r2SCAN+rVV10 gives a free-standing (001) film of 6 cation layers cut from monoclinic (P21/c) ZrO2 (2×1 cell, bare, doped with 1 Sr for Zr and 1 O vacancy per 54 Å² cell, dopants in the second cation layer) (remark: not checked against measurements) a mean Sr ECoN of 6.4, an avg. bond length (Sr) of 2.465 Å, a mean Bader charge q_B of strontium of 1.59 e, a separation of the closest Sr–V_O pair of 1.91 Å and a mean change of the bond vectors well away from the dopants of 0.01 Å.